First-principles data

| crystal | symmetry | system | functional | result |
|---|---|---|---|---|
| Na3LuCl6 (10-10) surface | #148 | 8.1 Å film | PET-OMAD-S (machine-learned potential) | surface energy γ 0.20 J m-2 |
| YScIrZn | - | (110) film, about 10 Å thick, with Hf for the outermost Sc | HSE | workfunction 3.51 eV |
| Fe14CoPt | #221 | - | GAM | electronic density of states near the Fermi level (within about 0.4 eV) 0.700 states/eV per atom; spin polarisation in the vicinity of the Fermi level -62.08 %; maximum local spin moment 2.786 μ_B |
| Tl2GeSe3 | #2 | As(Se) (site 2 of 3), 1 in 18 | PET-MAD-S 1.6 (machine-learned potential) | energy of substitution 1.81 eV |